Calculated properties

Calculations on Cu2SnS3 (Cc) with B3LYP yield a magnetization M of 0.00 Bohr magnetons per atom.

With revTPSS, we obtain for gamma-TiAl (P4/mmm) a magnetization M of 0.00 Bohr magnetons per atom.

Calculations on Ca₃Y₂Si₃O₁₂ (Pnma) with r²SCAN yield a magnetization M of 0.00 Bohr magnetons per atom.

With r2SCAN+rVV10, we obtain for HgIn₂Te (R3̄m) a magnetization M of 0.00 Bohr magnetons per atom.

Calculations on TiZn8Si7Sb16 (I-4) with HSEsol yield a magnetization M of 0.00 Bohr magnetons per atom.

With r2SCAN+U, we obtain for YFeW₂O₈ (P1̄) (remark: the magnetic order is undecided) a magnetization M of 0.25 Bohr magnetons per atom.

With r2SCAN+U, we obtain for In₃CrO₆ (R3̄) (remark: the magnetic order is undecided) a magnetization M of 0.00 Bohr magnetons per atom.

With r²SCAN, we obtain for Y₂Ge (Pnma) a magnetization M of 0.62 Bohr magnetons per atom.